crystal; space group; method; result
rhombohedral CaSn(H2PO2)6; R-3, #148; r²SCAN+rVV10; "1D u_rms(Ca) at 298 K 0.140 angstrom; 1D u_rms(Sn) at 298 K 0.117 angstrom; 1D u_rms(H) at 298 K 0.227 angstrom; 1D u_rms(P) at 298 K 0.138 angstrom; 1D u_rms(O) at 298 K 0.170 angstrom"
orthorhombic K2MnS2; Ibam, #72; r²SCAN+rVV10; "1D u_rms(K) at 298 K 0.148 angstrom; 1D u_rms(Mn) at 298 K 0.118 angstrom; 1D u_rms(S) at 298 K 0.132 angstrom"
orthorhombic potassium cadmium trichloride; Pnma, #62; r²SCAN+rVV10; "1D u_rms(K) at 298 K 0.157 angstrom; 1D u_rms(Cd) at 298 K 0.133 angstrom; 1D u_rms(Cl) at 298 K 0.138 angstrom"
alpha-Si3N4; P31c; r²SCAN; "1D u_rms(Si) at 298 K 0.050 angstrom; 1D u_rms(N) at 298 K 0.060 angstrom"